Compound & Symmetry & Functional & Remark & Piezoelectric polarisation per unit strain, e$_{11}$ [C m⁻²] & Piezoelectric polarisation per unit strain, e$_{14}$ [C m⁻²] \\
\hline
trigonal O$_9$Ru$_2$Sr$_4$ & #150 & r2SCAN and HSE06 & signs depend on the cell's orientation & 0.03 & -0.05 \\